DFT results

An In atom (bonded to 5 O; 3.58 Å from the defect) at an O vacancy holding one H (charge +1; as H on metal; the missing O was bonded to 2 Ga and 1 Zn; nearest metals Ga at 1.8 Å, Zn at 1.9 Å, Ga at 2.8 Å, Ga at 3.2 Å and In at 3.5 Å) in amorphous oxide with a metal composition of In:Ga:Zn = 10:1:1 was studied in LAK on r²SCAN geometries (remark: such values missed their lab check, which had only other elements; a learned potential made the glass), where its quadrupole coupling C_Q of ¹¹⁵In equals -316 MHz. An ordered monolayer of the phosphonic acid C12H27O3P (R-PO(OH)2 → RPO3H* + ½ H2, R = dodecyl) on bare Pt(111) was studied in optB88-vdW on rev-vdW-DF2 geometries (remark: not checked against measurements; a small difference, which magnifies errors), where its reaction energy per added molecule (on going from 3.75 to 4.28 per nm², negative if favourable) equals -1.6 eV.